A Sb-for-Si substitution (Sb$_{Si}$) in β-Si$_3$N$_4$ (charge 0, spin 1/2, about Cs symmetry, nucleus: N with 2 Si at 1.67 to 1.70 Å and 1 Sb at 2.03 Å, 2.03 Å from the atom with the most spin, mean of 2 alike) was studied in DD-PBE0 on HSE06 geometries (remark: this charge is never the stable one), where its isotropic ¹⁴N hyperfine coupling a equals 74.3 MHz, its axial ¹⁴N hyperfine coupling b (A∥ = a + 2b) equals 11.2 MHz, its quadrupole coupling eQVzz/h of ¹⁴N equals -2.07 MHz and its net spin on the atom (in its Voronoi cell) equals 0.215 electrons.